Q: What does LAK on r2SCAN geometries give for an O atom (bonded to 4 Ga; to 3 Ga without the defect; 2.60 Å from the defect) at an O vacancy holding two H (charge +2; as one H on metal and a hydroxyl; the missing O was bonded to 3 Ga; nearest metals Ga at 1.8 Å, Ga at 1.8 Å, Ga at 2.3 Å, Ga at 2.9 Å and Ga at 3.3 Å) in am-Ga2O3 (remark: such values missed their lab check; a learned potential made the glass)?
A: The C_Q (e²qQ/h) of ¹⁷O is -3.61 MHz.

Q: What does r2SCAN+rVV10//rev-vdW-DF2 give for the reaction Co(CH2CHCH2)(CO)3* → Co(CH2CHCH2)(CO)2* + CO* on Si-terminated CoSi2(111) precovered with 5.4 CH3 per nm² (1.49 nm² cell) (remark: the same calculation in rev-vdW-DF2 missed its lab check on clean surfaces' barriers; the surface itself rearranges; any barrier to entering the layer is left out; only an estimate, as no saddle converged)?
A: The apparent activation energy relative to the gas-phase reactant is -0.79 eV.

Task: estimate the ωB97M-V/SMD//B3LYP-D4 result for the breaking of the Al-O bond in a cluster model of Al2O3, AlCl2(H2O)-OAl(OH)2(H2O), on reaction with HCl in the aqueous phase (3 additional explicit water molecules, 1 M preassociated etchant, incoming ligand binds to the metal first) (remark: this method missed its lab check; includes the metal's uptake of water; the metal may hold too few waters; forms with a further bridge, which can be much lower, were left out).
Answer: electronic complexation energy (reactant complex minus separated reactants) -127.9 kJ mol⁻¹, electronic energy of the first transition state (Al–Cl bond formation with hydrogen transfer) with respect to the isolated reactants -92.2 kJ mol⁻¹, E_el(intermediate) − E_el(separated reactants) with the bond intact and a new non-H2O ligand on the metal -112.0 kJ mol⁻¹, electronic energy of the second saddle point (Al-O breaking) relative to the separated-reactant asymptote -65.4 kJ mol⁻¹ and electronic energy of the post-reactive complex measured from the reactants at infinite separation -88.5 kJ mol⁻¹

Q: What does DFT (r2SCAN) give for a Ga atom (bonded to 4 O at 1.84 to 1.88 Å) (the higher in coupling of 2 such) in a-InGaZnO (In:Ga:Zn = 1:1:4) (quenched structure 6, no defects) (remark: such values missed their lab check; a learned potential made the glass)?
A: The C_Q(⁷¹Ga) is 15.1 MHz and the quadrupole asymmetry parameter η is 0.36.

Task: estimate the RPBE on r2SCAN geometries result for one impact of a neutral 25 eV Ar atom on monolayer of WSe2 (incident along the normal, aimed at a point 0.1 Å from the highest atom, which is Se, on a line that passes 0.10 Å from Se at the top and 1.81 Å from W 1.7 Å below the top, slab at 0 K) (remark: not checked against measurements; one trajectory, not a mean).
Answer: energy of the relaxed post-impact slab and all outgoing species at rest, relative to the initial slab plus the isolated projectile 4.52 eV

Q: What does r2SCAN+rVV10 give for a surface Hf atom (bonded to 5 O, and to F of the adsorbate; 0.9 Å below the adsorbate-free surface's top heavy atom; one of 3 alike) beside reacted ClF3 (split into ClF (on O) and 2 × F (on Hf)) on clean monoclinic HfO2(001) surface (surface coverage 0.95 nm⁻²) (remark: the surface is metastable, as it has a lower form; other products may be lower)?
A: The shortest Hf–O bond is 1.98 angstrom, the maximum Hf–O bond length is 2.27 angstrom and the substrate–adsorbate bond distance d(Hf–F) is 2.19 angstrom.

Task: estimate the r2SCAN+rVV10 result for the reaction Ga* + 3 F* + CH3CN(g) → Ga vacancy + GaF3(CH3CN)(g) at a top Ga atom (originally bonded to 5 F) on GaF3(01-12) at its fivefold site (2.01 nm² cell) (remark: not checked against measurements).
Answer: ΔE_rxn per atom removed (overall reaction) 3.49 eV

Q: What does rev-vdW-DF2 give for the reaction 5 Mo((CH3)3CN)2(N(CH3)2)2(g) + 3 SiH3CH3(g) → Mo5Si3(s) + 10 CH3C(CH2)CH3(g) + 3 CH3NCH2(g) + 17 HCN(g) + 28 H2(g) (remark: this method missed its lab check, putting depositions too far uphill)?
A: The electronic energy of reaction is 39.85 eV, the Δ_rG at 200 °C, p_i = 1 bar for every gas is -0.79 eV, the Δ_rG at 300 °C, p_i = 1 bar for every gas is -7.78 eV and the Δ_rG at 400 °C, p_i = 1 bar for every gas is -14.83 eV.

Task: estimate the PBEsol ΔSCF on r2SCAN+rVV10 geometries result for a C atom (in C5HF6O2; bonded to 3 F and C; one of 2 alike) of reacted hexafluoroacetylacetone (enol) (split into C5HF6O2 (on Cu) and H (on O)) on bare Cu2O(111) (coverage 0.81 per nm²) (remark: not checked against measurements; another termination may be more stable; the surface is metastable, as it has a lower form; includes a rearrangement of the slab; other products may be lower; less sure, as electrons probably drifted into a level that the hole pulls down).
Answer: core-level C 1s binding-energy shift relative to C bonded to 3 F and C in gaseous Hhfac, a mean over 2 such atoms -1.62 eV

Task: estimate the PBEsol at r2SCAN's lattice result for a vanadium atom occupying a Si lattice site neighboring a native C interstitial in 4H-SiC (4H polytype, charge 0, Cs symmetry, local vibrational mode: the 2nd highest of 3, an asymmetric Si-C-V stretch) (remark: may lie within the host's longitudinal optical band).
Answer: harmonic vibrational wavenumber 991 1/cm

Task: estimate the PBE0-D3(BJ)/SMD//B3LYP-D4 result for the W–O bond-breaking step in the wet etching of WO3 (modeled by the WO2(OH)-OWO2OH cluster) by aqueous HO2⁻ with retention of the etchant's O–O bond (extra explicit waters: 3, etchant: 1 M, path: new group binds to the metal first) (remark: this method missed its lab check; includes the metal's uptake of water; the metal may hold too few waters; forms with a further bridge, which can be much lower, were left out).
Answer: relative free energy of the pre-cleavage intermediate carrying a new non-aqua ligand on the metal (25 °C, sum of isolated reactants set to zero) -97.7 kJ mol⁻¹ and relative free energy of TS2 at 25 °C (W-O cleavage, separated reactants taken as zero) -71.7 kJ mol⁻¹

Q: What does DFT (r2SCAN) give for GaN (P63mc) with Ti on 2.78% of the Ga sites (1.2×10²¹ cm⁻³) (periodic array of neutral dopants, at the undoped r2SCAN lattice, site symmetry m, no spin-orbit coupling) (remark: not checked against measurements; another form is close in energy, and other methods may prefer it; dopant states pin the Fermi level, so the carrier count is an estimate)?
A: The band center of the minority-spin Ti d impurity band in the conduction band relative to E_VBM is 4.54 eV, the bottom of the Ti d level in the conduction band in the minority-spin channel, referenced to the valence band maximum is 3.97 eV, the upper band edge of the Ti d level (minority spin) in the CB above the VB edge is 5.03 eV, the occupancy of the minority-spin Ti d level in the conduction band is 0.0 % and the fraction of the minority-spin Ti d conduction-band state localized on Ti is 56 %.